Computed values

We ran PBEsol on In2O3 in Ia-3, cubic (bixbyite structure, shear on (011) along [100], other stress components relaxed) and found that its true shear stress (at 21% shear strain) is 11.3 GPa, its true shear stress (at 22.8% shear strain) is 11.8 GPa, its true shear stress (at 24.5% shear strain) is 12.1 GPa, its true shear stress (at 26.2% shear strain) is 12.0 GPa and its true shear stress (at 28% shear strain) is 11.6 GPa. When Co in Fm-3m, cubic (under (111)[-1-12] shear, all other stress components relaxed) is calculated with RPBE, the true shear stress (at 1.4% shear strain) is 1.05 GPa, the true shear stress (at 3.5% shear strain) is 2.70 GPa, the true shear stress (at 7% shear strain) is 5.51 GPa, the true shear stress (at 10.5% shear strain) is 8.29 GPa and the true shear stress (at 14% shear strain) is 11.1 GPa. When Si3N4 in P31c (α-Si3N4-type structure, in shear on (11-20) along [0001], other stresses relaxed) is calculated with PBEsol (remark: the indices depend on the axes' setting, which may be turned 180° about c from the usual one), the true shear stress (at 21% shear strain) is 23.8 GPa, the true shear stress (at 24.5% shear strain) is 26.6 GPa, the true shear stress (at 28% shear strain) is 28.1 GPa, the true shear stress (at 28.9% shear strain) is 28.0 GPa, the true shear stress (at 29.8% shear strain) is 25.1 GPa and the true shear stress (at 31.5% shear strain) is 23.8 GPa. When W5Si3 in I4/mcm, tetragonal (W5Si3 prototype, fully relaxed shear in the (010)[001] slip system) is calculated with r2SCAN, the true shear stress (at 1.4% shear strain) is 1.60 GPa, the true shear stress (at 3.5% shear strain) is 4.02 GPa, the true shear stress (at 7% shear strain) is 7.96 GPa, the true shear stress (at 10.5% shear strain) is 11.6 GPa, the true shear stress (at 14% shear strain) is 14.7 GPa and the true shear stress (at 17.5% shear strain) is 17.0 GPa. We ran RPBE on Ti2AlC in P63/mmc (MAX-phase structure, in shear on (0001) along [1-100], other stresses relaxed) and found that its true shear stress (at 1.4% shear strain) is 1.48 GPa, its true shear stress (at 3.5% shear strain) is 3.62 GPa, its true shear stress (at 7% shear strain) is 6.69 GPa, its true shear stress (at 8.8% shear strain) is 7.80 GPa, its true shear stress (at 10.5% shear strain) is 8.52 GPa and its true shear stress (at 11.4% shear strain) is 8.63 GPa. We ran RPBE on Ti5Si3 in P63/mcm (Mn5Si3-type structure, in shear on (01-10) along [0001], other stresses relaxed) and found that its true shear stress (at 21% shear strain) is 15.6 GPa, its true shear stress (at 23.5% shear strain) is 16.1 GPa, its true shear stress (at 24.5% shear strain) is 16.0 GPa, its true shear stress (at 25.4% shear strain) is 15.8 GPa, its true shear stress (at 26.2% shear strain) is 15.2 GPa and its true shear stress (at 28% shear strain) is 13.9 GPa. We ran PBEsol on an ordered alloy formed by replacing 1 out of every 4 Ga atoms with In in GaN in P63mc, hexagonal (wurtzite phase, neutral P3m1 Ga3InN4 cell with complete (0001) layers of In, sheared on the (10-10) plane in the [-12-10] direction, remaining stresses relaxed to zero) and found that its true shear stress (at 21% shear strain) is 14.1 GPa, its true shear stress (at 24.5% shear strain) is 14.9 GPa, its true shear stress (at 26.4% shear strain) is 14.9 GPa, its true shear stress (at 28% shear strain) is 14.9 GPa, its true shear stress (at 29.8% shear strain) is 14.6 GPa and its true shear stress (at 31.5% shear strain) is 14.1 GPa. We ran optB88-vdW on SnS2 in P-3m1 (1T polytype, in shear on (0001) along [1-100], other stresses relaxed) (remark: the indices depend on the axes' setting, which may be turned 180° about c from the usual one) and found that its true shear stress (at 1.4% shear strain) is 0.13 GPa, its true shear stress (at 3.5% shear strain) is 0.28 GPa, its true shear stress (at 7% shear strain) is 0.40 GPa, its true shear stress (at 8.8% shear strain) is 0.42 GPa, its true shear stress (at 9.6% shear strain) is 0.41 GPa and its true shear stress (at 10.5% shear strain) is 0.40 GPa.